Computed values

r2SCAN meta-GGA gives Cu₉Ag in Cmmm, no. 65 a N(E) within ~0.2 eV of EF of 0.288 states/eV per atom.

PBEsol+DMFT predicts that a (110) slab of SnRuVTi in F4̄3m, no. 216 (4.4 Å film) has a largest persistent d-electron local moment in the paramagnet of 2.726 Bohr magnetons and a largest instantaneous d-electron local moment of 3.069 Bohr magnetons.

r²SCAN+rVV10 predicts that a N-on-C substitution in TiSiC₂ in P4̄m2, no. 115 (1 in 16) (remark: doubtful) has a total spin moment ms of the cell of 0.000 Bohr magnetons and a maximum spin magnetic moment on a single atom of 0.000 Bohr magnetons.

HSE06 hybrid DFT predicts that I substituting for Cl in Ba2AuO2Cl in R-3m (1 in 7) has a calculated widest band gap in the vicinity of the Fermi level of 3.607 eV and a calculated ε(lowest unoccupied) − ε(highest occupied) of 3.607 eV.

HSE06 hybrid DFT predicts that AlAg₂Te₃ in Cc, no. 9 has a N(E) within ~0.4 eV of EF of 0.437 states/eV per atom.

DFT (PBEsol) gives a (001) slab of Ni₃Rh₂ in Immm, no. 71 (6.4 Å film) a N(E) within ~0.2 eV of EF of 1.994 states/eV per atom, a spin polarization around the Fermi energy of -40.56 % and a maximum spin magnetic moment on a single atom of 0.712 Bohr magnetons.

DFT (PBEsol) predicts that Co₄Hf₃Ge₂Si₂ in C2/m, no. 12 has a N(E) within ~0.4 eV of EF of 0.644 states/eV per atom.

r²SCAN+SOC predicts that a Zr-on-Ti substitution in titanium disilicide in P3₂12, no. 153 (1 in 9) (remark: doubtful: it includes the strain energy of another functional's geometry) has a substitution energy E_sub of 0.37 eV.

optB88-vdW gives Al substituting for Si in FeSi2 in P4/mmm (1 in 36) (remark: doubtful: it includes the strain energy of another functional's geometry) a substitution energy E_sub of -0.57 eV.

HSE06 hybrid DFT predicts that the neutral B interstitial in AgYMg₂ in Cmcm, no. 63 (32-atom cell, from the pure elements) (remark: doubtful: it includes the strain energy of another functional's geometry) has a defect formation energy of 1.12 eV.

HSE06 hybrid DFT predicts that an In-on-Ca substitution in RhAgCaH₆ in F4̄3m, no. 216 (1 in 8) has a calculated widest band gap in the vicinity of the Fermi level of 2.696 eV and a calculated ε(lowest unoccupied) − ε(highest occupied) of 0.000 eV.

HSE06 hybrid DFT gives a neutral vacancy on the C sublattice (next to 3 Mo and 1 W) in MoW₂SiC₄ in P3m1, no. 156 (32-atom cell, from the pure elements) (remark: doubtful: it includes the strain energy of another functional's geometry) a defect formation energy of 0.23 eV.

SevenNet-0 (machine-learned potential) gives a (112̄0) slab of PtZnLa₂O₆ in R3̄, no. 148 (5.7 Å film) a γ_surf of 0.80 J/m².

LDA (VWN) gives 2H-molybdenum(IV) selenide in P6₃/mmc, no. 194 a calculated widest band gap in the vicinity of the Fermi level of 0.806 eV and a calculated ε(lowest unoccupied) − ε(highest occupied) of 0.806 eV. In the lab, it shows a band gap of 1.1 eV (layer-type).

HSE06 hybrid DFT gives a neutral vacancy on the Ge sublattice (site 5 of 6) in SnGe₆STe₆ in Cm, no. 8 (42-atom cell) a calculated widest band gap in the vicinity of the Fermi level of 0.772 eV and a calculated ε(lowest unoccupied) − ε(highest occupied) of 0.020 eV.

PBEsol+DMFT predicts that Ti5Mn4Fe in P4/mmm has a calculated E_gap of 0.00 eV.

HSE06 hybrid DFT predicts that GdLuTi4Ir4 in Cmmm has a magnetic moment per atom of 0.91 μB per atom.

r2SCAN meta-GGA gives Al₂V₃C in P4₁32, no. 213 a formation energy per atom of -0.49 eV atom⁻¹.

HSE06 hybrid DFT predicts that a neutral Al-on-In antisite (site 7 of 7) in In7AlP6As2 in R3m (48-atom cell, from the pure elements) (remark: doubtful: it includes the strain energy of another functional's geometry) has a defect formation energy of -0.70 eV.

HSE06+D3 gives a sheet of Ag2TeI6 in P-31m (4 layers) a calculated smallest direct gap of 2.216 eV.

SevenNet-l3i5 (machine-learned potential) predicts that ordered Cs₀.₇₅K₀.₂₅AgF₃ in P422, no. 89 has a formation energy per atom of -1.91 eV atom⁻¹.

TM predicts that a (112̄0) slab of BiKTe₂ in R3̄m, no. 166 (4.5 Å film) (remark: doubtful: it includes the strain energy of another functional's geometry) has a γ_surf of 0.27 J/m².

mBEEF predicts that the (110) surface of Ta8Nb in I4/mmm (20.9 Å film) has a work function of 4.77 eV.

r2SCAN meta-GGA gives a Pt-on-Ag substitution (next to 10 Ag and 2 Ni) in Ag₈Ni in I4/mmm, no. 139 (1 in 24) a N(E) within ~0.4 eV of EF of 0.468 states/eV per atom.